Formula  Symmetry  Case  Functional  Remark  Surface formation energy [J/m2]
tetragonal Hf₃Mn₂Fe(101)  P4/mmm  11.8 Å film  WC  doubtful: it includes the strain energy of another functional's geometry  2.60
orthorhombic SrPd₂Sb(100)  Pnma  7.8 Å film  r2SCAN meta-GGA  -  1.01
Sr2AgAl  P21/m  (010) surface, 11.6 Å film  PET-OMAD-S (machine-learned potential)  -  0.60
tetragonal ordered SnS₀.₂Se₀.₈(100)  I4/mmm  6.3 Å film  CHGNet 0.3.0 (machine-learned potential)  -  0.16
monoclinic copper antimony disulfide(001)  C2/c  10.6 Å film  DFT-LDA  doubtful: it includes the strain energy of another functional's geometry  0.26
Pt5Au4  I4/mmm  (110) surface, 12.0 Å film  r2SCAN meta-GGA  -  1.45
tetragonal HfFeNiSi₂(100)  I4̄m2  3.7 Å film  PET-OMat-S (machine-learned potential)  -  2.08
rhombohedral Ir₄Ni(101̄1)  R3̄m  9.3 Å film  DFT-LDA  doubtful: it includes the strain energy of another functional's geometry  3.69